First-principles data

* tetragonal TaMoRu3Co3 (P4mm): TM mean atomic volume 12.9 Å³/atom
* tetragonal Cs6Ag3AuI2 (I4mm): DFT-PBEsol mean atomic volume 41.6 Å³/atom